Computed values

Sr₂Ir, (110) film, about 8 Å thick, with Pt for the outermost Ir | mBEEF (remark: doubtful) | density of states N(E) averaged over approximately EF ± 0.2 eV: 0.577 states/eV per atom
Sr₂FeO₃Br (P4/nmm, #129), sheet, 2 layers | rev-vdW-DF2 | density of states N(E) averaged over approximately EF ± 0.2 eV: 0.426 states/eV per atom | DOS spin polarization near EF: -77.87 % | largest atomic spin magnetic moment: 3.415 Bohr magnetons
BaRuCoO₅ (C2/c, #15), (110)-oriented surface, 10.4 Å film | WC (remark: doubtful) | density of states N(E) averaged over approximately EF ± 0.2 eV: 0.652 states/eV per atom | DOS spin polarization near EF: -23.35 % | largest atomic spin magnetic moment: 2.462 Bohr magnetons
FeHgO (C2/m) | DFT (LDA) | density of states N(E) averaged over approximately EF ± 0.2 eV: 0.733 states/eV per atom | DOS spin polarization near EF: -33.76 % | largest atomic spin magnetic moment: 2.449 Bohr magnetons